Simulation summary

Q: What does r2SCAN ΔSCF on r2SCAN+rVV10 geometries give for a surface Zr atom (bonded to 6 O, and to Cl of the adsorbate; 1.3 Å below the adsorbate-free surface's top heavy atom; one of 3 alike) beside reacted SiMe2Cl2 (split into C2H6ClSi (on O and Zr) and Cl (on Zr)) on bare (-111) surface of monoclinic ZrO2 (adsorption density 0.75 nm⁻²) (remark: its lab check passed, but had no case like this; its calibration, in a metal, may not carry over; other products may be lower; less sure for a transition metal in a compound)?
A: The binding energy Eb of the zirconium 3d5/2 level with respect to the vacuum level of the surface without adsorbates (calibrated to one measured line) is 186.81 eV.